DFT results

| formula | space group | theory | result |
|---|---|---|---|
| CaLa7Y4 | P-1 | r2SCAN | 5d-projected electron count per La site in the occupied bands 2.4; occupied La 5d band center relative to the Fermi level -0.94 eV; 4f-projected electron count per La site in the occupied bands 0.1; occupied La 4f band center relative to the Fermi level -0.62 eV; 4d-projected electron count per Y site in the occupied bands 1.8; occupied Y 4d band center relative to the Fermi level -0.85 eV |
| triclinic C11H12N4O7S | P1, No. 1 | r²SCAN+rVV10 | 2p-projected electron count per C site in the occupied bands 2.7; occupied C 2p band center relative to the valence band maximum -5.18 eV; 1s-projected electron count per H site in the occupied bands 0.6; occupied H 1s band center relative to the valence band maximum -5.92 eV; 2p-projected electron count per O site in the occupied bands 4.6; occupied O 2p band center relative to the valence band maximum -3.53 eV |
| trigonal InIr3Sc2 | P-3m1, No. 164 | r2SCAN | 3d-projected electron count per Sc site in the occupied bands 1.9; occupied Sc 3d band center relative to the Fermi level -3.04 eV; 5d-projected electron count per Ir site in the occupied bands 8.1; occupied Ir 5d band center relative to the Fermi level -3.03 eV; 5s-projected electron count per In site in the occupied bands 1.1; occupied In 5s band center relative to the Fermi level -7.14 eV |
| monoclinic Cu2O5S | C2/m, No. 12 | r2SCAN | 3d-projected electron count per Cu site in the occupied bands 9.2; occupied Cu 3d band center relative to the valence band maximum -2.08 eV; 3p-projected electron count per S site in the occupied bands 1.2; occupied S 3p band center relative to the valence band maximum -7.55 eV; 2p-projected electron count per O site in the occupied bands 5.0; occupied O 2p band center relative to the valence band maximum -4.24 eV |
| TiSn4O10 | P-1 | r2SCAN | 3d-projected electron count per Ti site in the occupied bands 1.9; occupied Ti 3d band center relative to the valence band maximum -3.29 eV; 5s-projected electron count per Sn site in the occupied bands 0.6; occupied Sn 5s band center relative to the valence band maximum -6.74 eV; 5p-projected electron count per Sn site in the occupied bands 0.9; occupied Sn 5p band center relative to the valence band maximum -4.06 eV |
| orthorhombic FeH2Na2O6P2 | Pnma, No. 62 | r²SCAN+U | 2p-projected electron count per O site in the occupied bands 5.1; occupied O 2p band center relative to the valence band maximum -4.46 eV |
| monoclinic F3O2Re | P2_1/c, No. 14 | r²SCAN+rVV10 | 5d-projected electron count per Re site in the occupied bands 3.7; occupied Re 5d band center relative to the valence band maximum -4.46 eV; 2p-projected electron count per O site in the occupied bands 4.4; occupied O 2p band center relative to the valence band maximum -1.85 eV; 2p-projected electron count per F site in the occupied bands 5.5; occupied F 2p band center relative to the valence band maximum -2.72 eV |
| spinel CdDy2S4 | - | r²SCAN+rVV10 | 5d-projected electron count per Dy site in the occupied bands 1.8; 4d-projected electron count per Cd site in the occupied bands 10; occupied Cd 4d band center relative to the valence band maximum -7.54 eV; 3p-projected electron count per S site in the occupied bands 4.9; occupied S 3p band center relative to the valence band maximum -1.72 eV |
| tetragonal InPPt5 | P4/mmm, No. 123 | r2SCAN | 5d-projected electron count per Pt site in the occupied bands 9.0; occupied Pt 5d band center relative to the Fermi level -3.65 eV; 5s-projected electron count per In site in the occupied bands 1.1; occupied In 5s band center relative to the Fermi level -7.01 eV; 5p-projected electron count per In site in the occupied bands 2.1; occupied In 5p band center relative to the Fermi level -4.92 eV |
| orthorhombic Au2Ba5Pt2 | Cmce, No. 64 | r2SCAN | 5p-projected electron count per Ba site in the occupied bands 6.0; occupied Ba 5p band center relative to the Fermi level -14.17 eV; 5d-projected electron count per Pt site in the occupied bands 9.5; occupied Pt 5d band center relative to the Fermi level -2.72 eV; 5d-projected electron count per Au site in the occupied bands 9.9; occupied Au 5d band center relative to the Fermi level -4.67 eV |
| orthorhombic Ca2CuPt2 | Immm, No. 71 | r2SCAN | 5d-projected electron count per Pt site in the occupied bands 9.4; occupied Pt 5d band center relative to the Fermi level -3.15 eV; 3d-projected electron count per Cu site in the occupied bands 9.8; occupied Cu 3d band center relative to the Fermi level -2.65 eV |
| hexagonal BCo4Dy | P6/mmm, No. 191 | r2SCAN | 5d-projected electron count per Dy site in the occupied bands 2.3; occupied Dy 5d band center relative to the Fermi level -2.90 eV; 3d-projected electron count per Co site in the occupied bands 7.8; occupied Co 3d band center relative to the Fermi level -2.48 eV; 2p-projected electron count per B site in the occupied bands 2.7; occupied B 2p band center relative to the Fermi level -4.22 eV |